{"compound": "monoclinic Bi2InSbS2Te4", "space_group": "Pm", "method": "SevenNet-l3i5+D3(BJ) (machine-learned potential)", "bulk modulus B0 [GPa]": 35}
{"compound": "tetragonal YCoGa5", "space_group": "P4/mmm", "system": "neutral missing cobalt atom, 28-atom cell", "method": "PBE", "mean outward displacement of first-shell atoms from the defect site [Å]": -0.050, "largest host-atom relaxation distance [Å]": 0.053}